We ran r2SCAN on trigonal LaPt2PdSi2 (P-3m1) and found that its resistivity times mean free path, ρλ (along c) is 120.8 10⁻¹⁶ Ω m².